Computed values

Within PET-OMAD-S (machine-learned potential), TaTi3Ge2 in I4mm (remark: without LO-TO splitting) is found to have a top optical phonon of 348 cm-1. Rb2NaInF6 in Fm-3m was studied in DFT-HSE06, where its lattice constant a equals 8.749 Å, its density equals 4.192 g/cm³, its mean distance to the nearest neighbour equals 2.303 Å and its mean distance from Rb to its 12 nearest neighbours equals 3.095 Å. Experimentally, it has a = 8.674 Å (cubic elpasolite). Within DFT-PBEsol, In2SnPb in I-4m2 (remark: doubtful) is found to have a mean Fermi velocity of 9.772 10⁵ m/s. Hf4AgCu in P4/mmm was studied in DFT-r2SCAN, where its volume equals 19.5 Å³/atom.